RuAgZn2 (No. 123) by r²SCAN => volume 14.2 Å³/atom
Pb4CGe3 (No. 115) by GGA-PBEsol => volume 28.0 Å³/atom